Simulation summary

With r²SCAN+rVV10, we obtain for the (100) surface of Sn2Se3S (P-1) (ending in 3 Se over S, from the bulk band edges) an electron affinity χ of 5.66 eV.
With HSE, we obtain for a random alloy of Hf0.375Zr0.625SiO4 (I41/amd) an energy gap Eg from the VBM to the CB valley at k ≈ (0.53, 0.43, 0.47) of 6.60 eV, an energy gap to the conduction band edge at the zone-boundary point k = (0.5, 0.5, 0) of 6.60 eV and an energy gap Eg from the VBM to the CB valley at k ≈ (0, 0, 0.16) of 6.91 eV.
Calculations on the (010) surface of Ca6Sb3P (P21/c) (ending in Ca over Ca and CaSb) with r²SCAN+rVV10 yield an average surface stress (fxx + fyy)/2 (positive in tension) of -0.2 N/m.
Calculations on the point defect V(S) in olivine-type magnesium thioaluminate (Wyckoff position 8d at (0.16, 0.5, 0.24)) with DD-RSH-CAM yield an ε(2+/0) − Ev of 2.81 eV, an Ec − ε(2+/0) of 1.92 eV, an ε(0/1-) − Ev of 4.30 eV, an Ec − ε(0/1-) of 0.43 eV, an ε(1-/2-) − Ev of 4.64 eV and an Ec − ε(1-/2-) of 0.09 eV.